Within DFT-r2SCAN, Ba2AuO2I in R-3m (remark: without LO-TO splitting) is found to have a highest phonon wavenumber at q = 0 (without LO–TO splitting) of 583 1/cm.